Computed values

[r2SCAN] Ba3Ga2Sn7 (space group P2/m): interband ε2 (0.5 eV) = 58, interband ε2 (0.75 eV) = 44, interband ε2 (1 eV) = 42, interband ε2 (1.25 eV) = 35, interband ε2 (1.5 eV) = 27, interband ε2 (2 eV) = 21
[r2SCAN] NaUTiS4 (space group Imma): net magnetic moment = 0.43 μB per atom
[r2SCAN+rVV10] Tl3Bi2Cl6F3 (space group P321): calculated least direct gap with spin-orbit coupling = 2.98 eV
[r2SCAN+rVV10] BiTaTe2 (space group P1): states at the Fermi level = 0.28 per eV per atom
[r2SCAN+U] Mg30ZnNiO32 (space group P4/mmm): site moments (Ni) = 1.69 μB
[r2SCAN] La2AgAl7 (space group P4mm): reflectance (450 nm) = 60 %, reflectance (550 nm) = 60 %, reflectance (633 nm) = 62 %, reflectance (650 nm) = 62 %
[r2SCAN] Ti4InAl (space group C2/m): electrons per atom (filled shells, Al 3p) = 2.5, band centre from the Fermi level (filled shells, Al 3p) = -2.50 eV
[r2SCAN] CaTaNbIr2 (space group I-4m2): electrons per atom (filled shells, Ta 5d) = 4.0, band centre from the Fermi level (filled shells, Ta 5d) = -2.98 eV, electrons per atom (filled shells, Nb 4d) = 4.3, band centre from the Fermi level (filled shells, Nb 4d) = -2.95 eV, electrons per atom (filled shells, Ir 5d) = 7.9, band centre from the Fermi level (filled shells, Ir 5d) = -3.80 eV
[r2SCAN] ZrWFe4 (space group F-43m): magnetisation = 1.30 T, spin polarisation at Fermi level = 43 %
[r2SCAN+rVV10] Th5Sb4As (space group R-3m): unscreened plasma energy of free electrons = 3.66 eV, least unscreened plasma energy over polarisations = 3.30 eV, lowest plasmon = 11.30 eV, sunlight absorbed by an opaque piece = 55 %, daylight through a 10 nm film = 53 %, width of hyperbolic range = 0.00 eV
[r2SCAN] Ca2Mg3Cu4 (space group C2/m): mean Bader charge (Ca) = 1.29 e, mean Bader charge (Mg) = 1.34 e, mean Bader charge (Cu) = -1.64 e
[r2SCAN+rVV10] C13H20N2O5 (space group C2/c): energy above hull = 174 meV/atom, cohesive energy = 4.60 eV/atom, density = 1.41 g/cm³
[r2SCAN] PdIn6Ge2 (space group P-62m): mean Bader basin volume (Pd) = 21.4 Å³, mean Bader basin volume (In) = 22.4 Å³, mean Bader basin volume (Ge) = 24.2 Å³
[r2SCAN] NaTl2SbO6 (space group R3): r2SCAN gap without the coupling = 0.92 eV
[r2SCAN] TiV2Sb (space group P4_2/mmc): calculated band gap with spin-orbit coupling = 0.00 eV
[r2SCAN+U] Ba3Fe2RhO9 (space group P-3m1): hole mass (in the ab plane) = 3.0 m_e, hole mass (along c) = 20 m_e